Simulation summary

## CuPt-type GaAs0.5Sb0.5, (11-20) face, 6.2 Å film
PET-MAD-S 1.6 (machine-learned potential) results
specific surface energy: 0.60 J/m²

## FeTeS (P21/c), (010) surface, 8.9 Å film
PBE results
remark: doubtful
specific surface energy: 0.39 J/m²

## YKS2 (R-3m, #166), (11-20) face, 6.1 Å film
r²SCAN+D3(BJ) results
specific surface energy: 0.98 J/m²

## SnPdNiAu (P3m1, #156), (11-20) face, 6.0 Å film
PBE results
remark: doubtful: it includes the strain energy of another functional's geometry
specific surface energy: 0.88 J/m²

## B2 AgSc (Pm-3m, #221), (110) face, 9.6 Å film
PBEsol results
specific surface energy: 1.30 J/m²

## ZrO2 (P42/nmc), (100) surface, 10.8 Å film
MACE-MPA-0+D3(BJ) (machine-learned potential) results
specific surface energy: 1.26 J/m²
measured: ZrO2 (tetragonal, P42/nmc): mean surface energy = 0.9 J/m² (nanostructure, surface enthalpy, nanocrystalline samples, area from XRD crystallite size, oxide melt solution calorimetry)

## L12 Pt3Ti, (111) face, 11.3 Å film
PET-OMat-S (machine-learned potential) results
specific surface energy: 1.61 J/m²

## InNaSe2 (R-3m, #166), (11-20) face, 7.9 Å film
vdW-DF results
remark: doubtful: it includes the strain energy of another functional's geometry
specific surface energy: 0.28 J/m²

## Nb2SC MAX phase, (11-20) face, 8.2 Å film
r²SCAN results
remark: doubtful: it includes the strain energy of another functional's geometry
specific surface energy: 2.03 J/m²

## thortveitite (Sc2Si2O7) (C2/m, #12), (110) face, 5.1 Å film
PBE results
remark: doubtful: it includes the strain energy of another functional's geometry
specific surface energy: 0.89 J/m²

## ZnMgSSe (P3m1, #156), (11-20) face, 8.1 Å film
LDA results
specific surface energy: 0.47 J/m²

## In2NP (P3m1, #156), (11-20) face, 9.7 Å film
PET-OMat-S (machine-learned potential) results
specific surface energy: 0.38 J/m²